Computed values

corundum-type In2O3 (R-3c) | DFT (r2SCAN) | enthalpy of formation: -1.86 eV atom⁻¹; vs experiment: formation enthalpy = -925.92 kJ/mol (α, 298 K)